Computed values

With HSE06, we obtain for C on Al's site next to Mg on Al's site in alpha-Al2O3 (R-3c) (charge +3, spin 3/2, about C1 symmetry, nucleus: O with 4 Al at 1.88 to 2.07 Å, 4.59 Å from the atom with the most spin) (remark: the ground state is unsure) a net p-electron spin within the atom's projector augmented-wave sphere of 0.213 electrons.
With HSE06, we obtain for a pair made of a F atom occupying an O lattice site and an Y atom occupying a Hf lattice site in hafnium dioxide (HfO2) (Pca21) (charge +1, spin 1/2, on the O site with 3 Hf at a mean 2.10 Å, about C1 symmetry, nucleus: O with 2 Hf at 2.12 to 2.17 Å, 1 Y at 2.36 Å and 1 O at 2.39 Å, with the most spin) (remark: the electron may be partly the host's own) a net p-electron spin within the atom's projector augmented-wave sphere of 0.562 electrons.